## interstitial H at the (11-21) twin boundary in WC-type TaN, one solute atom per 0.66 nm²
RPBE results
remark: not checked against measurements
change in ideal work of separation per segregant atom, Rice-Wang thermodynamic model, segregant remaining at its as-fractured site (negative if embrittling): -1.57 eV

## O at a Σ = 5 (001) twist boundary in fcc Rh, area per solute atom of 0.72 nm²
PBEsol results
remark: only its sign in r2SCAN was checked against measurements
free-surface minus interface segregation energy per solute atom (Rice-Wang, negative = embrittling), with the most stable site on either fracture surface: -2.07 eV

## Ti at the Σ19 (331)[1-10] symmetric tilt grain boundary in fcc Al, one solute atom per 0.87 nm²
r2SCAN results
remark: only its sign was checked against measurements; may depend on the cell's size
free-surface minus interface segregation energy per solute atom (Rice-Wang, negative = embrittling), with the most stable site on either fracture surface: -0.06 eV
areal change in separation energy caused by the solute, for the most favorable site on either fracture surface: -0.01 J m-2

## Ag substituting for Ir at the Σ3 (112)[1-10] symmetric tilt grain boundary in IrAl with the CsCl structure, area per solute atom of 0.88 nm²
PBEsol results
remark: not checked against measurements
free-surface minus interface segregation energy per solute atom (Rice-Wang, negative = embrittling), with the most stable site on either fracture surface: -1.16 eV

## F at the coincidence-site interface formed by Cu(111) and 3C-SiC(-1-1-1) with C termination, 1 solute per 0.72 nm², 13:9 surface unit cell match, twist angle 13.9°, SiC strain -1.4% and -1.4%
PBEsol results
remark: the same calculation in r2SCAN missed its lab check; an idealized interface, with no sites tried inside the SiC; includes a transfer of charge that parted faces wouldn't have
change in ideal work of separation per segregant atom, Rice-Wang thermodynamic model, segregant on the SiC fracture surface (negative if embrittling): -2.47 eV

## Zn segregated to the coincidence interface between Mo(110) and Ru(0001), areal solute density 1/1.05 nm⁻², commensurate 15:16 surface cells, θ = 24.7°, ε(Ru) = 3%, 0.9%
r2SCAN results
remark: this method missed its lab check; an idealized interface, with no sites tried inside the Ru
free-surface minus interface segregation energy per solute atom (Rice-Wang, negative = embrittling), with the solute on the Ru fracture surface: -0.37 eV
solute-induced change in work of separation, with the solute on the Ru side after fracture: -0.06 J m-2

## interstitial nitrogen at the (310)[001] Σ5 symmetric tilt grain boundary of L1₂ Al3Sc, area per solute atom of 1.06 nm²
RPBE results
remark: not checked against measurements
free-surface minus interface segregation energy per solute atom (Rice-Wang, negative = embrittling), with the most stable site on either fracture surface: -0.38 eV

## iron at the coincidence-lattice interface of ruthenium (0001) with the titanium-terminated (111) face of TiN, 1 solute per 1.01 nm², 16:13 surface unit cell match, twist angle 13.9°, TiN strain 0.3% and 0.3%
RPBE results
remark: the same calculation in r2SCAN missed its lab check; an idealized interface, with no sites tried inside the TiN; the conductor would break within itself first
change in ideal work of separation per segregant atom, Rice-Wang thermodynamic model, segregant on the TiN fracture surface (negative if embrittling): 0.61 eV